Calculated properties

With r2SCAN+rVV10, we obtain for the (010) face of CaThIr (Cmcm, #63) a surface energy γ of 0.53 J m⁻².
Calculations on the (0001) face of Rb4Au7Sn2 (R-3m, #166) with DFT (PBE) yield a surface energy γ of 0.23 J m⁻².